First-principles data

Formula & Case & Functional & Remark & Quadrupole coupling C_Q of ¹⁷O [MHz] \\
\hline
a-InGaZnO$_4$ (cooling rate 270 K/ps) & O atom (bonded to 1 In, 1 Ga and 1 Zn; 3.79 Å from the defect) at interstitial H (charge +1; as a hydroxyl; nearest metals In at 2.5 Å, Zn at 2.5 Å, Zn at 2.7 Å, Zn at 2.7 Å and In at 2.7 Å) & HSE06 on r2SCAN geometries & such values missed their lab check; a learned potential made the glass & 5.96 \\